Calculated properties

The (100) surface of ZrIn$_{3}$ (I4/mmm) (4.2 Å thick) was studied in r2SCAN+SOC, where its workfunction equals 3.96 eV. Within MS0, the (100) surface of PbSnSe2 (P4/nmm) (4.4 Å film) is found to have a CBM depth below vacuum of 3.38 eV. The (10$\bar{1}$0) surface of La$_{6}$InSn$_{2}$ (P$\bar{6}$2m) (7.5 Å thick) was studied in PBEsol, where its N(E) within ~0.2 eV of E$_{F}$ equals 1.527 states/eV per atom. Within PBEsol, MnCoPt6Pd2Ni2 (Pm) is found to have a mean bond length at the Pt site for 12-fold coordination of 2.692 Å. The (100) surface of KHI2 (I4/mcm) (3.9 Å film) was studied in HSE12s, where its calculated minimum direct energy gap equals 4.978 eV. Within SOGGA, the V$_\text{P}^{0}$ defect (next to 4 Al) in In$_{2}$Al$_{5}$P$_{2}$As$_{5}$ (Cm) (42-atom simulation cell) (remark: doubtful) is found to have a total magnetization of the cell of 0.497 Bohr magnetons and a maximum local spin moment of 0.035 Bohr magnetons. Within HSE06, the In$_\text{Sb}^{0}$ defect (site 4 of 5) in In$_{7}$P$_{2}$Sb$_{5}$ (Cm) (42-atom simulation cell) (remark: doubtful: the moment doesn't fit the electron count, so bands are partly filled on this k-mesh) is found to have a calculated E$_{LUMO}$ − E$_{HOMO}$ of 0.000 eV, a total magnetization of the cell of 1 Bohr magnetons and a maximum local spin moment of 0.089 Bohr magnetons. In8TeS2Se5 (P3m1) was studied in rVV10, where its calculated E$_{LUMO}$ − E$_{HOMO}$ equals 0.055 eV. Within rVV10, the (11-20) surface of Hf4C2AsSe (P-6m2) (8.5 Å film) is found to have a N(E) within ~0.2 eV of E$_{F}$ of 0.487 states/eV per atom. Within PBEsol, the Cu$_\text{Au}^{0}$ defect in AgCu$_{4}$AuSn$_{2}$ (Amm2) (pure-element reservoirs, 32-atom supercell) is found to have an E$_{f}$ of 0.21 eV. KCl$_{2}$ (C2/m) was studied in HLE17, where its calculated energy band gap equals 3.13 eV. A freestanding sheet of Sn$_{4}$PtS$_{3}$Se$_{7}$ (Cm) (N = 2 layers) was studied in HSE06, where its calculated minimum direct energy gap equals 1.500 eV and its harmonic average of the effective mass of holes over crystal directions equals 0.525 mₑ.